Computed values

TASK run on orthorhombic CaScAgTe3 in No. 63 finished: directionally averaged hole effective mass (harmonic mean) = 0.324 m_e